Computed values

r2SCAN+rVV10 predicts that ordered Rb0.5Na0.5InBr4 [I-4m2, No. 119] has a cell volume per atom of 38.9 A^3/atom.
r2SCAN gives CeCoAl [C2/m, No. 12] a cell volume per atom of 18.4 A^3/atom.